Simulation summary

| Compound | Space group | Theory | Result |
|---|---|---|---|
| In₂PdAg₂Co | P3m1, No. 156 | PET-OMat-S (machine-learned potential) | lowest optical phonon at the zone centre (negative if imaginary) 72.29 cm⁻¹ |
| LiZn2AlSe4 | I-4 | sX-LDA | calculated band gap 2.9 eV |
| AuSi4Sb2 | C2/m | DFT (r2SCAN) | mean distance from the Sb site to its 5 nearest neighbours 2.778 Å |
| Si₂H₄O₂SSe | Pc, No. 7 | r²SCAN+D3(BJ) | hole mass (harmonic mean over directions) 2.645 m_e |